Calculated properties

Calculations on a Si atom (bonded to 3 H and N; Si-N 1.75 Å; one of 2 alike) of intact adsorbed trisilylamine on fluorinated monoclinic HfO2(-111), with 18.3 F per nm² (coverage 0.76 per nm²) with HSE06 ΔSCF on r²SCAN+rVV10 geometries (remark: its lab check passed, but had no case like this; the surface is metastable, as it has a lower form; a bond of the surface opens) yield a Si 2p3/2 binding energy (referenced to the vacuum level of the adsorbate-free surface, calibrated to one measured line) of 106.74 eV. With HSE06 ΔSCF on r²SCAN+rVV10 geometries, we obtain for a surface Si atom (bonded to H and 2 Si, and to O of the adsorbate; 0.1 Å above the adsorbate-free surface's top heavy atom) beside reacted MoOCl4 (split into Cl4Mo (on H) and O (on Si)) on Si(100)-(2×1), with one H on each dimer atom (coverage 0.85 per nm²) (remark: its lab check passed, but had no case like this; other products may be lower) a Si 2p3/2 binding energy (referenced to the vacuum level of the adsorbate-free surface, calibrated to one measured line) of 105.07 eV and a Si 2p3/2 binding energy shift relative to the substrate peak of 1.15 eV. With PBEsol ΔSCF on r²SCAN+rVV10 geometries, we obtain for a Si atom (in C5H16NSi2; bonded to N and 2 C, and to N of the surface) of reacted SiMe3(NHSiMe3) (split into C5H16NSi2 (on N and Si) and CH3 (on Si)) on clean β-Si3N4(0001) surface (adsorption density 0.67 nm⁻²) (remark: its lab check passed, but had no case like this; the surface is metastable, as it has a lower form; other products may be lower) a Si 2p3/2 binding energy (referenced to the vacuum level of the adsorbate-free surface, calibrated to one measured line) of 107.00 eV and a Si 2p3/2 binding energy shift relative to the substrate peak of 0.27 eV.